Computed values

| Crystal | Symmetry | System | Theory | Remark | Result |
|---|---|---|---|---|---|
| Ca₂MgIn₆ | - | film with its surfaces parallel to the (10-10) planes, thickness ≈ 11 Å, indices referred to the ordered cell, Ga substituted for the outermost In | DFT (PBEsol) | - | vacuum work function 3.4 eV |
| Mg2Sc3Cu | P4/mmm | (110) surface, 4.6 Å film | DFT (r2SCAN) | - | electronic DOS in a window of about ±0.2 eV centered on the Fermi energy 0.938 states/eV per atom |
| LaZrTe₃ | C2/m, #12 | - | r2SCAN+SOC | - | theoretical bandgap energy 0.0 eV |
| RaGa₂Br₆ | R3, #146 | nanosheet, 4 monolayers | rVV10 | - | cleavage energy E_cl 0.2 J/m² |
| CsNaZnS₂ | - | film with its surfaces parallel to the (001) planes, thickness ≈ 8 Å, indices referred to the ordered cell, Te substituted for the outermost S | PBEsol+D3(BJ) | - | ionization energy 4.8 eV |
| Fe₂GaSi | P4/mmm, #123 | Si-site In (In_{Si}), 1 of 8 replaced | DFT (r2SCAN) | doubtful: the cells may be in different spin or electronic states, so their differences needn't come from the stated change | lattice parameter a 2.848 Å; unit-cell edge length c 5.668 Å; average of the 8 shortest interatomic distances from the doping site 2.547 Å; relative change in volume per atom 5.765 % |
| PbCdBr2I2 | C2/m | - | r2SCAN+D3(BJ) | - | lattice parameter a 15.19 Å; length of lattice vector b 4.300 Å; unit-cell edge length c 7.572 Å |
| V₅Mo₇ | C2/m, #12 | - | DFT (r2SCAN) | - | lattice parameter a 12.98 Å; length of lattice vector b 3.079 Å; unit-cell edge length c 8.741 Å; ρ 8.805 g/cm3; average nearest-neighbor distance ⟨d_NN⟩ 2.640 Å; lattice angle β of the conventional cell 90.05 degrees |
| Ni2CuAl | I4/mmm | - | MACE-MPA-0 (machine-learned potential) | - | modulus of rigidity (Hill average) 70.49 GPa; VRH-averaged elastic modulus E 184.9 GPa; stiffness matrix element C11 230.5 GPa; stiffness matrix element C12 102.2 GPa; stiffness matrix element C13 151.8 GPa; stiffness matrix element C33 204.3 GPa |
| OsGa₂ | Fddd, #70 | (001) surface, 10.9 Å slab | WC | - | theoretical bandgap energy 0.0 eV |
| TiNbCN | I41md | Ta substituting for Nb, 1 in 8 | vdW-DF3-opt1 | - | electronic DOS in a window of about ±0.4 eV centered on the Fermi energy 0.347 states/eV per atom |
| Sr5Ga2Sn | Fmmm | neutral Sn vacancy, 32-atom cell, from the pure elements | r2SCAN+SOC | doubtful: it includes the strain energy of another functional's geometry | defect formation enthalpy ΔH_f 2.7 eV |
| Sr₃YZn₄ | P4/mmm, #123 | (110) surface, 13.2 Å slab | DFT (PBEsol) | - | γ_surf 0.7 J/m² |
| TaN | I4₁md, #109 | (110) surface, 9.2 Å slab | hybrid DFT (HSE06) | - | electron affinity χ 2.4 eV |
| La₄Ag₃Cu | P4/mmm, #123 | (110) surface, 7.8 Å slab | DFT-LDA | - | electronic DOS in a window of about ±0.2 eV centered on the Fermi energy 1.210 states/eV per atom |
| Cd2Hg3Zn3S8 | P-4 | Bi substituting for Zn (site 1 of 2), 1 in 6 | SevenNet-l3i5 (machine-learned potential) | - | substitutional energy 1.7 eV |